First-principles data

Calculations on CsAu3 intermetallic in R-3m, no. 166 with DFT-r2SCAN yield a ratio of the second-greatest to the greatest of the three principal plasma energies of 1, a share of sunlight that a flat surface absorbs of 42 %, a transmittance of daylight through a film 10 nm thick of 67 %, a plasmonic quality −ε1/ε2 at 633 nm of 0.99, a reflectance at 633 nm of 51 % and a contrast of the reflectance between polarisations at 633 nm of 57 points.

Calculations on the (001) surface of potassium thallium rhenium oxide KTlRe2O8 in P21, no. 4 with DFT-r2SCAN yield a surface energy of 0.1 J/m².

Calculations on the (001) surface of dysprosium zirconium antimonide DyZrSb in I4/mmm, no. 139 with DFT-r2SCAN yield a work function of 2.5 eV.

With DFT-r2SCAN, we obtain for Sc2SbN in P63/mmc, no. 194 a formation energy of -1.4 eV per atom.

Calculations on Sc6O5N in P-3m1, no. 164 with DFT-r2SCAN yield a formation energy of -3.0 eV per atom.

Calculations on Sc2InN in P63/mmc with DFT-r2SCAN yield a phonon-limited resistivity at 300 K of 22 μΩ cm.

With DFT-r2SCAN, we obtain for the zinc hafnium tantalum nitride Zn3HfTaN5 in P21, no. 4 a bulk modulus of 155 GPa.

Calculations on the yttrium zinc sulfide Y4ZnS3 in I4/mmm, no. 139 with DFT-r2SCAN yield a width of the hyperbolic range of photon energy of 0.00 eV, a chroma C* of 7, a lightness L* of 69, a redness a* of 4, a yellowness b* of 6 and a least plasma energy over polarisations of 2.42 eV.

Calculations on the (110) surface of ordered Na1.5Li0.5Mg2AlP3O12 in C2, no. 5 with DFT-r2SCAN (remark: perhaps lowered by a distortion) yield a surface energy of 1.2 J/m².

Calculations on CaZn9Al2 intermetallic in I41/amd, no. 141 with DFT-r2SCAN yield a formation energy of -0.2 eV per atom.

Calculations on rubidium lead trifluoride in R3c, no. 161 with r2SCAN, of the electrons alone, at long wavelengths yield a refractive index of 1.625 and a birefringence of 0.001.

With perturbation theory (r2SCAN), we obtain for the lithium copper tantalum telluride LiCu2TaTe4 in P-42m, no. 111 (temperature: 600, bands: hse06, carriers: holes, doping: 19) an electronic permittivity, as AMSET was given it of 7.0.